First-principles data

triclinic C12H4F4Cl2Se2 (P-1), -1.5% uniaxial strain along [010]
functional: rVV10
cell volume per atom: 13.2 Å³/atom

tetragonal Ba4 Bi1 P1 S1 (I4mm)
functional: r2SCAN
cell volume per atom: 41.8 Å³/atom

monoclinic Hf1 S3 Se1 Ti1 (Pm), +1.5% biaxial strain in the (100) plane
functional: r2SCAN+D3(BJ)
cell volume per atom: 21.9 Å³/atom

Sn3As4 (P-43m), at 3 GPa
functional: LDA
cell volume per atom: 24.7 Å³/atom

tetragonal ordered Mg0.5Cd0.5S (P-4m2)
functional: HSE06
calculated minimum direct band gap: 3.044 eV
G_VRH: 19.69 GPa
Hill-averaged Young's modulus: 53.25 GPa
elastic tensor component C11: 93.07 GPa
elastic tensor component C12: 35.49 GPa
elastic tensor component C13: 52.83 GPa

orthorhombic Cr3 Fe1 (Cmcm), -0.8% biaxial strain in the (001) plane
functional: MEAM (force field)
cell volume per atom: 11.8 Å³/atom

Ag3Al5 (Pmmm)
functional: PET-MAD-S 1.6 (machine-learned potential)
G_VRH: 24.86 GPa
Hill-averaged Young's modulus: 68.43 GPa
Poisson's ratio (Hill): 0.376
isotropic aggregate VP: 4.622 km s⁻¹
isotropic aggregate VS: 2.058 km s⁻¹
Debye temperature from elastic constants: 273.1 K

orthorhombic As2 Sn1 Zn1 (Ama2)
functional: LDA
remark: doubtful: it includes the strain energy of another functional's geometry
ΔE relative to the I-42d configuration: 18.48 meV/atom